Within r2SCAN meta-GGA, SnNa$_{2}$MgTe$_{4}$ [I-4] (remark: doubtful: it relaxed to a cell whose proportions differ from the given one's by over 8%) is found to have an elastic Debye temperature θ$_{D}$ of 117.7 K.